First-principles data

HfTaSe in P4/nmm, (110) surface, slab: large | RPBE | E_ads(O) from RPBE -2.34 eV
AlNOZn in Pmc2_1, (010)-oriented surface | r²SCAN | surface energy 1.8 J/m²
HgZn2Se3 in Cc | HSE | HSE06 hole complexity factor 1.3 | smallest eigenvalue of the HSE06 hole effective mass tensor 0.51 m0 | HSE06 hole effective mass along the heaviest direction 0.78 m0 | min[E_VB1(k) − E_VB2(k)] for the top two valence bands near the VBM (HSE06) 0.03 eV | assured p-type complexity factor at the HSE06 level 1.3 | assured hole DOS mass mdh calculated with the HSE06 hybrid functional 0.73 m0
As32Be15Si16V in I-4 | r2SCANh | ρ_calc 4.12 g/cc | decomposition energy ΔEd (compound minus competing phases) 30 meV per atom